Simulation summary

PdGa (Pnma), on the lattice of PdSn; PBEsol; average nearest-neighbor distance ⟨d_NN⟩: 2.639 Å; mean bond length between the Ga site and its 6 nearest neighbours: 2.692 Å
O1 Sn1 (Pmn21), +3.6% shear, axes [100] and [001]; r2SCAN+rVV10; average nearest-neighbor distance ⟨d_NN⟩: 2.118 Å; minimum first-shell coordination distance d_min of O: 2.118 Å; distance from oxygen to the furthest atom in its first coordination sphere: 2.133 Å
Au1 S2 Y1 (C2/m), same cell size and shape as YAuSe2; PBEsol; average nearest-neighbor distance ⟨d_NN⟩: 2.490 Å; average first-shell bond length around the S site: 2.372 Å
As1 Bi1 Sb2 Sc4 (P2/m), (001) plane strained biaxially by -3.6%, remaining dimensions unchanged; r2SCAN; average nearest-neighbor distance ⟨d_NN⟩: 2.795 Å; minimum first-shell coordination distance d_min of Sb: 2.813 Å; distance from antimony to the furthest atom in its first coordination sphere: 2.928 Å
Bi1 In1 (P4/nmm), +2.25% shear, axes [100] and [001]; PBEsol; average nearest-neighbor distance ⟨d_NN⟩: 3.114 Å; minimum first-shell coordination distance d_min of In: 3.114 Å; distance from indium to the furthest atom in its first coordination sphere: 3.867 Å
Co3 Ga2 Sr1 (P6/mmm), same cell size and shape as SrIr3Ga2; PBEsol; average nearest-neighbor distance ⟨d_NN⟩: 2.643 Å; mean bond length between the Co site and its 8 nearest neighbours: 2.654 Å
ZrMg2Ga (I4/mmm), on the lattice of ZrIn2Ga; r2SCAN; average nearest-neighbor distance ⟨d_NN⟩: 2.904 Å; mean bond length between the Mg site and its 12 nearest neighbours: 3.097 Å
Ag1 Cu2 Ga1 (P4/mmm), same cell size and shape as RhCu2Ga; r2SCAN; average nearest-neighbor distance ⟨d_NN⟩: 2.544 Å; mean bond length between the Ag site and its 12 nearest neighbours: 2.619 Å
Se3 Te2 Zn5 (C2/m), same cell size and shape as Sn5Se3Te2; r2SCAN; average nearest-neighbor distance ⟨d_NN⟩: 2.423 Å; mean bond length between the Zn site and its 6 nearest neighbours: 2.960 Å
wurtzite AlN (P63mc), +3% shear, axes [1-100] and [11-20]; r2SCAN; average nearest-neighbor distance ⟨d_NN⟩: 1.881 Å; minimum first-shell coordination distance d_min of Al: 1.881 Å; distance from aluminum to the furthest atom in its first coordination sphere: 1.899 Å
Ag2 In1 Sn3 (Fmm2); r2SCAN (remark: doubtful: the k-mesh, or the interpolation on it, may be too coarse); average nearest-neighbor distance ⟨d_NN⟩: 2.966 Å; a-axis lattice constant: 5.795 Å; b: 10.12 Å; lattice parameter c: 9.576 Å
In4 S1 Se3 (R3m), under uniaxial strain of +1% in the [11-20] direction, other dimensions fixed; r2SCAN+D3(BJ); average nearest-neighbor distance ⟨d_NN⟩: 2.616 Å; minimum first-shell coordination distance d_min of Se: 2.636 Å; distance from selenium to the furthest atom in its first coordination sphere: 2.642 Å